DFT results

[transition-state theory on HSE06-D3(BJ)//r²SCAN+rVV10] Cl-covered α-cristobalite SiO2(101) (Cl coverage 4.9 nm⁻²), MoCl5 adsorbed, 1.63 nm² supercell, gas pressure 10 Pa (remark: not checked against measurements): log10 of the equilibrium fractional coverage by the intact molecule at 250 °C, ignoring reactions = -8.7
[transition-state theory on optB88-vdW//r²SCAN+rVV10] bare Ru(0001), (1,3-cyclohexadiene)(methylcyclopentadienyl)iridium adsorbed, 1.01 nm² cell, gas at 10 Pa (remark: not checked against measurements; crowded by its periodic images; the adsorbed molecule has a nearly broken bond): log10 of the equilibrium fractional coverage by the intact molecule at 250 °C, ignoring reactions = 0.0
[transition-state theory on rev-vdW-DF2//r²SCAN+rVV10] bare W(110) surface, tetrakis(ethylmethylamido)hafnium adsorbed on a full inhibitor layer of butanethiol (bound by BuSH → C4H9S* + ½ H2; 6.1 per nm²), 1.48 nm² supercell, gas pressure 10 Pa (remark: not checked against measurements; with estimated vibrations): log10 of the equilibrium fractional coverage by the intact molecule at 250 °C, ignoring reactions = -12.6
[transition-state theory on rev-vdW-DF2//r²SCAN+rVV10] hydroxylated wurtzite ZnO(0001) (5.6 bridging OH/nm²), tetrakis(ethylmethylamido)hafnium adsorbed, 1.08 nm² supercell, gas pressure 10 Pa (remark: not checked against measurements; includes a rearrangement of the surface; the polar slab has an unscreened field): log10 of the equilibrium fractional coverage by the intact molecule at 250 °C, ignoring reactions = 0.0
[transition-state theory on optB88-vdW//r²SCAN+rVV10] amorphous Si3N4 film surface with NH2 and NH site densities of 4.3 and 4.3 nm⁻², respectively, tetrakis(dimethylamido)hafnium adsorbed on a full inhibitor layer of benzoic acid (bound by PhCOOH + NH2* → C7H5O2* + NH3; 4.3 per nm²), 1.16 nm² supercell, gas pressure 10 Pa (remark: not checked against measurements; one patch of a glass that a learned potential made; the slab has a lower form; with estimated vibrations): log10 of the equilibrium fractional coverage by the intact molecule at 250 °C, ignoring reactions = -6.4
[transition-state theory on r²SCAN+rVV10] bare Cu(111) surface, hydridodimethylaluminium adsorbed on a full inhibitor layer of butanethiol (bound by BuSH → C4H9S* + ½ H2; 6.1 per nm²), 1.48 nm² supercell, gas pressure 10 Pa (remark: not checked against measurements; with estimated vibrations): log10 of the equilibrium fractional coverage by the intact molecule at 250 °C, ignoring reactions = -9.4
[transition-state theory on r²SCAN+rVV10] model native oxide of Cu: Cu2O(100), bridging OH coverage 5.6 per nm², bis(ethylcyclopentadienyl)ruthenium adsorbed on a full inhibitor layer of 3-hexyne (bound by hexyne + H* → C6H11*; 2.8 per nm²), less one molecule per cell,, 1.43 nm² supercell, gas pressure 10 Pa (remark: not checked against measurements; with estimated vibrations): log10 of the equilibrium fractional coverage by the intact molecule at 250 °C, ignoring reactions = -4.7
[transition-state theory on rev-vdW-DF2//r²SCAN+rVV10] Ge(100)-(2×1), with one H on each dimer atom, SiHCl3 adsorbed, 1.28 nm² cell, gas at 10 Pa (remark: not checked against measurements): log10 of the equilibrium fractional coverage by the intact molecule at 250 °C, ignoring reactions = -10.3
[transition-state theory on rev-vdW-DF2//r²SCAN+rVV10] bare cubic TaN(100), distorted, butanal adsorbed, 1.54 nm² supercell, gas pressure 10 Pa (remark: not checked against measurements; a bond of the adsorbed molecule is much longer than in the gas; its electronic state is in doubt; the ideal slab's distortion is peculiar to this cell): log10 of the equilibrium fractional coverage by the intact molecule at 250 °C, ignoring reactions = 0.0
[transition-state theory on HSE06-D3(BJ)//r²SCAN+rVV10] wurtzite CoO(0001) with 5.7 bridging OH per nm² (a model of cobalt's native oxide), carrying the product of O-H* + Mo(NtBu)2(NMe2)2 → O-Mo(NtBu)2(NMe2)* + HNMe2, H2 adsorbed, 1.40 nm² supercell, gas pressure 10 Pa (remark: not checked against measurements; the reference surface relaxed to a lower form): log10 of the equilibrium fractional coverage by the intact molecule at 250 °C, ignoring reactions = -7.2
[transition-state theory on r²SCAN+rVV10] bare Rh(111), tricarbonyl(trimethylenemethane)ruthenium adsorbed on a full inhibitor layer of aniline (bound by aniline → C6H6N* + ½ H2; 3.0 per nm²), 0.99 nm² cell, gas at 10 Pa (remark: not checked against measurements; r2SCAN+rVV10's magnetism here may be an artefact; with estimated vibrations): log10 of the equilibrium fractional coverage by the intact molecule at 250 °C, ignoring reactions = -6.8
[transition-state theory on r²SCAN+rVV10] non-crystalline HfO2 with an areal fluorine density of 6.7 atoms nm⁻², MoCl5 adsorbed on a full inhibitor layer of (dimethylamino)trimethylsilane (bound by SiMe3(NMe2) + F* → C2H6N* + SiC3H9F; 2.5 per nm²), 1.19 nm² supercell, gas pressure 10 Pa (remark: not checked against measurements; one patch of a glass that a learned potential made; the slab has a lower form; with estimated vibrations): log10 of the equilibrium fractional coverage by the intact molecule at 400 °C, ignoring reactions = -6.4